Formula	Symmetry	System	Functional	Surface energy per unit area [J/m²]
MgNi2Bi4	Cmcm	(001) surface, no spin	r²SCAN+rVV10	0.30
Ag2BeSiO4 (100)	Pca2_1	-	DFT-r2SCAN	0.80